| Compound | Symmetry | System | Functional | Remark | Result |
|---|---|---|---|---|---|
| amorphous In-Ga-Zn oxide (In:Ga:Zn = 1:1:4) | - | O atom (bonded to 2 In and 2 Zn; 3.09 Å from the defect) at an O vacancy holding one H (charge -1; as H on metal; the missing O was bonded to 1 In and 2 Zn; nearest metals Zn at 1.9 Å, Zn at 1.9 Å, In at 2.5 Å, Zn at 3.0 Å and Ga at 3.1 Å) | DFT (r2SCAN) | not checked against measurements; a learned potential made the glass; metals trap two of the electrons, and in HSE06 such forms are almost never as stable as charge +1; includes a lasting rearrangement of the glass; without the cell's charged background, about 0.2 eV higher per unit of positive charge; with the core hole its sign may differ | initial-state O 1s binding-energy shift (relative to its element's mean in the defect-free film) 0.23 eV; initial-state O 1s binding-energy shift (relative to the same atom without the defect) -0.02 eV |
| F_O defect in a-Ga-Zn-O (Ga/Zn = 1/1) | - | at an O site originally bonded to Ga at 1.83 Å, Ga at 1.88 Å, Zn at 1.99 Å | DD-PBE0 | a learned potential made the glass; not checked against measurements; one site in one model; includes a lasting rearrangement of the glass | transition level below conduction band (+1/-1) 0.63 eV |
| Co2B (dicobalt boride) | I4/mcm | - | optB88-vdW//rev-vdW-DF2 | not checked against measurements | energy of formation -0.20 eV per atom |
| C (carbon) | Fd-3m | interstitial Co diffusion, path: the lowest for long-range travel, charge +1 | hybrid DFT (HSE06) | a rival form or path lies close; the same calculation in r2SCAN missed its lab check | lowest principal value of the saddle's elastic dipole less the ground state's orientation average (positive if it expands the crystal) -15.2 eV; middle principal value of the saddle's elastic dipole less the ground state's orientation average (positive if it expands the crystal) 14.2 eV; highest principal value of the saddle's elastic dipole less the ground state's orientation average (positive if it expands the crystal) 16.3 eV |
| clean tungsten (110) surface | - | WOCl4 adsorbed on a full inhibitor layer of butanethiol (bound by BuSH → C4H9* + S* + ½ H2; 2.7 per nm²), 1.48 nm² cell, gas at 10 Pa | transition-state theory on r2SCAN+rVV10 | not checked against measurements; each molecule is taken to wait as the bound ion; the adsorbed precursor is ionized, so this holds only at about one per cell; with estimated vibrations | log10 of the equilibrium fractional coverage by the intact molecule, ignoring reactions (400 °C) -1.7 |
| Sn(H3SiO4)(OH)5²⁻ ion in water solution | - | octahedral, singlet, ligand bound by 1 O, protonated at O ×3; ligand, in any protonation state: silicate | ωB97M-V/SMD//B3LYP-D4 with no outer waters | - | HOMO energy -10.027 eV; LUMO energy (may be a diffuse state) 0.532 eV; continuum solvation energy -851.0 kJ/mol; dipole moment (about the center of mass) 6.68 D |
| splitting of the Ge–Ge bond of the SiGe model cluster GeH(GeH3)(SiH3)-GeH3 with water as both reactant and solvent | - | 3 further explicit waters, in pure water, direct path with no adduct | ωB97M-V/SMD//B3LYP-D4 | this method missed its lab check; in ωB97M-V/SMD it lies below a neighboring minimum, so is no barrier from that side | Gibbs energy of the second transition state relative to the separated reactants (Ge-O breaks and H transfer, 25 °C) 159.0 kJ/mol |
| the reaction IrH(CO)3* + H* → Ir(CO)3* + H2* on Al/Ir-terminated IrAl(110) | - | - | harmonic transition-state theory on optB88-vdW//rev-vdW-DF2 | the same calculation in rev-vdW-DF2 missed its lab check on barriers; only an estimate, as no saddle converged | log10 of the forward rate constant in s⁻¹ (200 °C, per site at unit coverages) -0.1; log10 of the forward rate constant in s⁻¹ (300 °C, per site at unit coverages) 2.1; log10 of the forward rate constant in s⁻¹ (400 °C, per site at unit coverages) 3.7; log10 of the backward rate constant in s⁻¹ (300 °C, per site at unit coverages) 4.6 |
| clean molybdenum (110) surface | - | reaction MoCl5 → MoCl4* + Cl* at a full inhibitor layer of phenol (bound by phenol → C6H5O* + ½ H2; 2.6 per nm²), 1.54 nm² cell | r2SCAN+rVV10 | not checked against measurements; the adsorbed precursor is ionized, so this holds only at about one per cell | activation barrier (from the adsorbed state) 0.49 eV |
| CH3CH2O(a) → CH3CHO(a) + H(a) on the Cu(111) facet | - | - | rev-vdW-DF2 | - | C-H distance in the transition state (breaking bond) 1.73 Å; magnitude of the transition state's imaginary frequency (rigid slab) 677 cm-1; net Bader charge on the adsorbate in the transition state -0.48 e; zero-point correction to the forward barrier -0.21 eV |
| amorphous In-Ga oxide (In:Ga = 1:5) | - | Ga atom (neighbours O at 1.86, 1.89, 1.98 and 2.03 Å; H at 1.69 Å; nearest metal Ga at 2.96 Å; 1.69 Å from the defect) at an O vacancy holding one H (charge +1; as H on metal; the missing O was bonded to 1 In and 3 Ga; nearest metals Ga at 2.0 Å, In at 2.3 Å, Ga at 2.4 Å, Ga at 2.9 Å and In at 3.6 Å) | DFT (r2SCAN) | such values missed their lab check; a learned potential made the glass | quadrupole coupling C_Q of ⁷¹Ga -9.6 MHz; field-gradient asymmetry η 0.44 |
| rutile germanium oxide | - | Ge vacancy defect (VGe), charge -3, spin 1/2, about C1 symmetry, nucleus: O with 2 Ge at 1.91 to 1.92 Å, with the most spin | PBEsol on HSE06 geometries | - | isotropic ¹⁷O hyperfine coupling a -18.4 MHz; axial ¹⁷O hyperfine coupling b (A∥ = a + 2b) -80.1 MHz; quadrupole coupling eQVzz/h of ¹⁷O -5.41 MHz; net spin on the atom (in its Voronoi cell) 0.546 electrons |
| the third transition state in the aqueous cleavage of the Si-N bond of SiF3-NHSiH3 (a cluster model of silicon nitride) by OH⁻ | - | 3 further explicit waters, etchant at 1 mol/L, associative path; at this point: H transfer | ωB97M-V/SMD//B3LYP-D4 | - | Si-N Wiberg bond order (bond to the leaving group) 0.40; intrinsic atomic orbital charge on the central Si 1.97 e; intrinsic atomic orbital charge on the leaving N -0.96 e |
| the reaction CH3NH2* → CH3NH* + H* on Ir(111) | - | - | optB88-vdW//rev-vdW-DF2 | not checked against measurements | reaction energy (each species adsorbed separately) 0.32 eV |
| CoCl on Si-terminated CoSi2(111) | - | - | rev-vdW-DF2 | - | net Bader charge on the adsorbate -0.69 e; work function change on adsorption (one adsorbate per 1.12 nm²) 0.07 eV; highest harmonic wavenumber of the adsorbate 288 cm-1 |
| zinc-blende boron monoarsenide | - | H interstitial (H_i) | r2SCAN with HSE06 band edges | such peaks were too low in GaN; not checked against measurements | emission peak if radiative (hole capture at charge -1) 0.52 eV |
| Si4O5N2 in non-crystalline form | - | reaction Si-N + H2O → Si-OH + H-N of one molecule with one Si-N bond, at one 1.75 Å bond picked for a low transition state, with the attacked Si bonded to 2 O and 2 N, and the leaving N to 3 Si at angles of 115° and 129° to the bond | PBE0-D3(BJ) on r2SCAN+rVV10 geometries | the same calculation in r2SCAN+rVV10 missed its lab check on reaction energies; a learned potential made the glass; the attacked bond doesn't fully break | reaction energy (from the free gas and the empty glass, negative if favourable) -0.40 eV |
| N_O defect in a-In-Zn-O (In/Zn = 1/5) | - | at an O site originally bonded to Zn at 1.94 Å, In at 2.09 Å, In at 2.25 Å, Fermi level at the conduction band minimum, against ½N2 and ½O2 | HISS | a learned potential made the glass; not checked against measurements, and a related check on crystals missed; one site in one model; may include the glass's own relaxation | formation energy (charge +1) 5.00 eV; formation energy (charge -1) 3.72 eV |
| m-hafnium dioxide | - | Fe interstitial (Fe_i), charge 0, spin 1, about C1 symmetry, nucleus: O with 1 Fe at 2.02 Å and 3 Hf at 2.11 to 2.17 Å, 2.02 Å from the atom with the most spin | hybrid DFT (HSE06) | - | isotropic ¹⁷O hyperfine coupling a -11.1 MHz; axial ¹⁷O hyperfine coupling b (A∥ = a + 2b) -3.27 MHz; quadrupole coupling eQVzz/h of ¹⁷O -1.61 MHz; field-gradient asymmetry η 0.74; net spin on the atom (in its Voronoi cell) 0.023 electrons; net s spin on the atom (in its PAW sphere) 0.003 electrons |
| gaseous C2H2 | - | - | PBE0-D3(BJ) | - | dipole moment 0.00 D; HOMO energy -8.45 eV; theoretical HOMO-LUMO gap 8.52 eV; zero-point energy 71.4 kJ/mol; standard entropy at 298 K 200 J/(mol K) |
| the reaction Ru(Cp)* + O* → Ru* + cyclo[CH(O)CHCHCHCH]* on Ru(10-15) | - | - | harmonic transition-state theory on rev-vdW-DF2 | this method missed its lab check on barriers; the saddle is only one stage's, and another may be higher; the barrier may be far too high, as the path may not begin at the reactant's lowest pose; DFT didn't follow the whole path | log10 of the forward rate constant in s⁻¹ (200 °C, per site at unit coverages) -12.3; log10 of the forward rate constant in s⁻¹ (300 °C, per site at unit coverages) -7.9; log10 of the forward rate constant in s⁻¹ (400 °C, per site at unit coverages) -4.8; log10 of the backward rate constant in s⁻¹ (300 °C, per site at unit coverages) 8.2 |
| the reaction Al(CH3)* + H* → Al* + CH4* on Al-terminated θ-CuAl2(001) | - | - | r2SCAN+rVV10//rev-vdW-DF2 | this method puts whole depositions too far uphill | reaction energy (each species adsorbed separately) -0.33 eV |
| gas-phase abstraction Cu(iPr-amd) + CH3 → Cu(CH3CH(CH2)NC(CH3)NCH(CH3)CH3) + CH4 | - | iPr-amd: N,N'-diisopropylacetamidinate | PBE0-D3(BJ)//ωB97X-D3(BJ) | the same calculation in ωB97M-V missed its lab check on activation energies | activation enthalpy at 298 K (from separated reactants, doublet path) 13.0 kJ/mol |
| amorphous InGaZnO4 of low density (5.53 g/cm³) | - | O atom (bonded to 3 In; 3.18 Å from the defect) at an O vacancy (charge 0; the missing O was bonded to 1 In, 1 Ga and 1 Zn; nearest metals Zn at 1.4 Å, Ga at 1.7 Å, In at 1.9 Å, Zn at 2.8 Å and Zn at 3.4 Å) | DFT (r2SCAN) | not checked against measurements; a learned potential made the glass; with the core hole its sign may differ | initial-state O 1s binding-energy shift (relative to its element's mean in the defect-free film) -0.43 eV; initial-state O 1s binding-energy shift (relative to the same atom without the defect) 0.06 eV |
| amorphous InGaZnO_x (In/Ga/Zn molar ratio 2/1/3) | - | interstitial H (charge 0; as H on metal; nearest metals Zn at 1.8 Å, Zn at 1.9 Å, Zn at 2.6 Å, Ga at 2.6 Å and Zn at 3.0 Å) | LAK on r2SCAN geometries | not checked against measurements; a learned potential made the glass; the structure isn't a minimum in HSE06; this form is never the stable one in HSE06 | standard deviation of the whole ESR pattern from In, Ga and H hyperfine splittings 17.0 mT; standard deviation of the whole ESR pattern from In, Ga and H hyperfine splittings (without the nucleus that adds most) 3.9 mT; participation ratio of the spin (as a share of a cell of about 160 atoms) 0.041 |
| ZrO2 (zirconium oxide) | Pca2_1 | Rh dopant on a Zr site (RhZr) | DFT (r2SCAN) | - | Bader charge of the Rh atom (defect charge -3) 0.63 e |
| an isolated pair of neutral Li and Be atoms | - | lowest electronic state found, head-on collision, by centre-of-mass energy | scalar-relativistic r2SCAN | not checked against measurements | distance of closest approach (at 1000 eV) 0.1049 Å |
| amorphous In-Ga-Zn oxide (In:Ga:Zn = 4:2:3) | - | In atom (neighbours O at 2.12, 2.19, 2.19, 2.23, 2.24 and 2.47 Å; nearest metal Zn at 3.09 Å; 4.97 Å from the defect) at an O vacancy (charge +1; the missing O was bonded to 3 In and 1 Zn; nearest metals Zn at 2.0 Å, In at 2.1 Å, In at 2.6 Å, In at 3.1 Å and Zn at 3.6 Å) | LAK on r2SCAN geometries | a learned potential made the glass; it may ionize in a larger cell; this form is never the stable one in HSE06 | net s spin on the atom (in its PAW sphere) 0.007 electrons; net p spin on the atom (in its PAW sphere) 0.004 electrons; net d spin on the atom (in its PAW sphere) 0.001 electrons |
| the aqueous cleavage of the Si-H bond of Si(OH)3-H by F⁻ | - | 3 further explicit waters, etchant at 1 mol/L, associative path | LC-ωPBE-D3(BJ)/SMD//B3LYP-D4 | this method missed its lab check | Gibbs energy barrier at 25 °C (largest rise from the reactants or any minimum reached first) 83.2 kJ/mol; log10 of the Eyring rate per bond in s⁻¹ (25 °C, 1 mol/L of etchant) -1.8 |
| NbAs (niobium monoarsenide) | I4_1md | freestanding 1.77-nm-thick (001)-oriented thin film, 12 atomic layers, unlike faces with the top one Nb-terminated | PBEsol on rescaled r2SCAN geometries | - | density of states at the Fermi level 0.465 states/(eV atom) |
| clean (100) surface of TiN | - | reaction MoO2Cl2 → MoO2Cl* + Cl* at a full inhibitor layer of HCOOH (bound by HCOOH → CHO2* + ½ H2; 5.6 per nm²), 1.78 nm² cell | rev-vdW-DF2//r2SCAN+rVV10 | not checked against measurements; from a constrained structure, not a true saddle; the inhibitors move aside, over an unknown barrier | transition-state energy (relative to the separated reactants) 1.50 eV; activation barrier (from the adsorbed state) 1.97 eV; shift of the transition-state energy by the inhibitor (inhibited less uninhibited surface, each at its best site) 4.76 eV |
| gas-phase dissociation W(tBu)Cl5 → WCl5 + tBu | - | - | ωB97M-V//ωB97X-D3(BJ) | not checked against measurements | bond dissociation energy at 0 K 0.46 eV |